Simulation summary

When HgMg3S3Se (space group P3m1) is calculated with WC, the electron band mass is 0.17 m0.

When SiCO4 (space group C2, monoclinic) (at 5 GPa) is calculated with PBEsol (remark: doubtful), the electron band mass is 3.94 m0.

When HfTiO4 (space group P21/m, monoclinic) is calculated with r²SCAN+rVV10 (remark: doubtful), the electron band mass is 3.01 m0.

We ran LDA on In3Ga2P5 (space group I-4m2, tetragonal) (+2.4% uniaxial strain along [100], other dimensions held) and found that its electron band mass is 0.06 m0.